Simulation summary

When monoclinic Mo2S3 in P21/m is calculated with RPBE, the spin moment at the Mo site is 0.00 Bohr magnetons.
When GaMo4S8 in F-43m is calculated with rVV10, the spin moment at the Mo site is 0.16 Bohr magnetons.
We ran PBE+D3 on orthorhombic MoI2 in Cmce and found that its spin moment at the Mo site is 0.00 Bohr magnetons.